Computed values

r2SCAN ΔSCF on r2SCAN+rVV10 geometries predicts that an N atom (in C6H19AlN3; bonded to 2 C and Al) of reacted Al(NMe2)3 (turned into C6H19AlN3 (with H from the slab, on Hf and O)) on non-crystalline HfO2 carrying 6.7 OH per nm² of surface (0.84 nm⁻² coverage) (remark: its lab check passed, but had no case like this; one small patch, and a learned potential made the glass; other products may be lower) has a core-level N 1s binding energy (from the vacuum level of the adsorbate-free surface, calibrated to one measured line) of 403.21 eV.